DFT results

Li replacing Zr in baddeleyite (zirconium dioxide) (charge -2, spin 1/2, about C1 symmetry, nucleus: Zr with 7 O at 2.03 to 2.25 Å, 2.17 Å from the atom with the most spin) was studied in PBEsol on HSE06 geometries (remark: this charge is never the stable one; the isotropic part lacks core polarization), where its axial ⁹¹Zr hyperfine coupling b (A∥ = a + 2b) equals 0.48 MHz.